## an O vacancy near the interface of SiO2 on relaxed Si0.25Ge0.75(001), 0.0 Å into the amorphous SiO2 from interface 1, at a site bonded to 2 Si
hybrid DFT (HSE06) results
remark: one site in one model; one charge is only metastable; this method missed its lab check
(0/-1) charge transition level above the VBM of Si₀.₂₅Ge₀.₇₅: 3.31 eV
E_CBM(Si₀.₂₅Ge₀.₇₅) − ε(0/-1): -2.48 eV
Fermi level above the amorphous SiO₂ VBM at which charge states 0 and -1 have equal formation energy: 7.66 eV
E_CBM(a-SiO₂) − ε(0/-1): -0.19 eV
(0/-2) charge transition level above the VBM of Si₀.₂₅Ge₀.₇₅: 2.20 eV
E_CBM(Si₀.₂₅Ge₀.₇₅) − ε(0/-2): -1.37 eV